DFT results

## In₃P₂As (Pmm2), neutral indium on the arsenic site (In_As), 24-atom supercell, elemental reference states
PBEsol results
defect formation enthalpy ΔH_f: 2.1 eV

## ordered LaIn₀.₅Ga₅.₅ (Cm)
PBEsol results
In–neighbour distance averaged over the 5 closest atoms: 2.856 Å
Ga–neighbour distance averaged over the 5 closest atoms: 2.658 Å

## NbWTe₄ (P6̄m2), neutral tellurium on the niobium site (Te_Nb), 24-atom supercell, elemental reference states
rev-vdW-DF2 results
defect formation enthalpy ΔH_f: 2.9 eV

## Sn₄Se₃STe₄, nanosheet
PBE+D3(BJ) results
average DOS within approximately ±0.4 eV of the Fermi level: 0.298 states/eV per atom
mixing energy relative to isostructural SnSeTe and SnSTe sheets: 1.343 meV/atom

## Li₄C₂PN₃ (Amm2)
PBEsol results
calculated minimum vertical band gap: 2.104 eV

## monoclinic ZrO2 (P21/c), (001) surface, 10.4 Å film
PBE results
remark: doubtful: it includes the strain energy of another functional's geometry
surface energy per unit area: 1.2 J m-2
experiment: ZrO2 (monoclinic, P21/c): mean surface energy 3.4 J/m² (surface enthalpy, anhydrous surface, averaged over facets, calorimetry on nanoparticles)

## TaV4Cr (F-43m), Mo substituting for Ta, 1 in 4
LDA results
average DOS within approximately ±0.4 eV of the Fermi level: 0.788 states/eV per atom

## Pt2GeSi (Pmc21), Fe substituting for Pt (next to 4 Ge, 4 Pt and 2 Si), 1 in 16
PET-OMat-S (machine-learned potential) results
substitution energy E_sub: 0.6 eV

## HfTiVN3 (Imm2), (010) surface, 6.5 Å film
optB88-vdW results
remark: doubtful
magnetic moment: 0.0 μB per atom

## GeSi₂O₆ (C2/c)
PBE results
Ge–neighbour distance averaged over the 6 closest atoms: 1.938 Å

## ordered Sn₀.₅Si₀.₅O₂ (Cmmm), (010) face, film 16.3 angstroms in thickness
HSE06@PBE results
calculated energy band gap: 3.1 eV

## ordered Si₀.₅Sn₀.₂₅Ge₀.₂₅ (Pm)
GFN1-xTB (tight binding) results
enthalpy of mixing ΔH_mix from the Pm end members SiGe and SiSn: -103.9 meV/atom

## CsRbSnI₆ (F4̄3m)
BLYP results
highest phonon frequency at q = 0 for the cell used in the calculation: 135.3 cm⁻¹

## TiNbGe2Si2 (C2), (100) surface, 4.3 Å film
PBE results
work function: 4.3 eV

## PbAlS2F (P4/mmm)
PBEsol results
cell length a: 4.787 Å
cell parameter along the c axis: 3.753 Å

## Nb₃Te₄ (P6₃/m), (0001) face, film 9.0 angstroms in thickness
r2SCAN+rVV10 results
average DOS within approximately ±0.2 eV of the Fermi level: 0.890 states/eV per atom